DFT results

compound	space group	functional	volume [Å³ per atom]
Y$_2$NiAl	P4/mmm	PBEsol	20.7
WV$_2$IrO$_8$	Imm2	PBEsol	10.3
MgHf$_4$N$_5$	I4/m	r²SCAN	11.3
Zr2Cu3AgSi4	C222	PET-OMAD-S (machine-learned potential)	14.7
V$_2$W$_2$BC$_3$	Cm	PET-OMAD-S (machine-learned potential)	9.3
ScZr$_2$Zn$_5$	I4/mmm	r²SCAN	17.0
MgTaRh$_2$	P4/mmm	PBEsol+SOC	15.4
ordered Ga$_{0.5}$Al$_{0.5}$P	R$\bar{3}$m	SG4	20.4
AlInCu	Ima2	MACE-MPA-0 (machine-learned potential)	17.5
NbMnRuGa	F$\bar{4}$3m	MACE-MPA-0 (machine-learned potential)	14.5
Pt2Ni5	C2/m	SevenNet-l3i5 (machine-learned potential)	12.3
HfVSn$_2$O$_8$	Immm	HSE06	11.6
PbBiO$_2$F	P2$_1$/m	r2SCAN+rVV10	17.7
NaLiMnI$_4$	I$\bar{4}$	PBE0-1/3	42.2
Fe$_2$PtNi	I$\bar{4}$m2	PBEsol	12.2
perovskite NaOsO$_3$	-	r²SCAN	10.7
ordered Mg$_4$Ta$_{1.5}$Nb$_{0.5}$O$_9$	P3	r²SCAN	10.7
Zr$_4$CN$_2$O	Cmmm	r²SCAN	12.4
In$_4$Al$_2$P$_3$Sb$_2$As	R3	PET-OMat-S (machine-learned potential)	27.9
Rh2WO6	P42/mnm	r²SCAN	10.8
Sr$_4$CaZn	P4/mmm	r²SCAN	44.5
Zn$_3$BeS$_2$Te$_2$	Pm	HSE06	22.7
LaNi$_2$In	R$\bar{3}$m	MACE-MPA-0 (machine-learned potential)	20.6
Au$_3$In$_4$Sb$_2$	Immm	PBEsol	24.2